- gas-phase reaction Nb(NtBu)I3 → Nb(NtBu)I2 + I: PBE0-D3(BJ) Nb-I distance to the leaving ligand in the reactant 2.650 Å, total Wiberg-Mayer bond order to the leaving ligand 1.00, relaxed force constant of the bond that breaks 171 N/m, Bader charge on the leaving ligand in the reactant -0.47 e, electronic dissociation energy to unrelaxed fragments 354 kJ/mol